Calculated properties

hybrid DFT (HSE06) gives the point defect Auᵢ in beta-Si₃N₄ (q = -2, S = 1/2, approximate Cs symmetry) (remark: this charge is never the stable one) a total net spin on gold atoms of 0.09 electrons, a total net spin on nitrogen atoms of 0.37 electrons and a total net spin on silicon atoms of 0.54 electrons.